First-principles data

PBE0@PBE run on monoclinic Ga2S3 (Cc), (010) surface, 12.6 Å film finished: theoretical band-gap energy = 3.83 eV; vs experimental value: bulk Ga2S3 (Cc): band gap 3.2 eV
AM05 run on YScAl2O6 (R32) finished: theoretical band-gap energy = 4.06 eV